DFT results

Task: estimate the r2SCAN meta-GGA result for platinum arsenide (PtAs) (P-3m1).
Answer: formation energy per atom -0.4 eV per atom

Q: What does r2SCAN+rVV10 give for intermetallic HfRuIrIn (F-43m)?
A: The formation energy per atom is -0.7 eV per atom.

Task: estimate the MACE-MPA-0 (machine-learned potential) result for CaGe4O9 (C2).
Answer: formation energy per atom -2.0 eV per atom

Q: What does vdW-DF3-opt2 give for Mg4S2SeTe (I-42m)?
A: The formation energy per atom is -1.3 eV per atom.

Q: What does AM05 give for manganese cobalt phosphide (MnCoP4) (P2/m) (remark: doubtful: it includes the strain energy of another functional's geometry)?
A: The formation energy per atom is -0.6 eV per atom.

Q: What does HSE06 hybrid DFT give for intermetallic ScAgSn (P-6m2)?
A: The formation energy per atom is -0.5 eV per atom.

Task: estimate the HSE06 hybrid DFT result for Ca2ScRuO6 (Fm-3m) (remark: not the ground state).
Answer: formation energy per atom -2.5 eV per atom

Task: estimate the HSE06 hybrid DFT result for Pb4SbSe2Br (I4/mmm).
Answer: formation energy per atom -0.4 eV per atom

Task: estimate the HSE06 hybrid DFT result for intermetallic NbMoCuAl3 (R3m).
Answer: formation energy per atom -0.4 eV per atom

Q: What does RPA@r2SCAN give for CaBaH2N2 (I4_1md)?
A: The formation energy per atom is -0.7 eV per atom.

Task: estimate the r2SCAN meta-GGA result for Ga2PSb (Pmc21).
Answer: formation energy per atom -0.3 eV per atom

Q: What does PET-OMAD-S (machine-learned potential) give for cesium gallium telluride (CsGaTe2) (C2)?
A: The formation energy per atom is -0.7 eV per atom.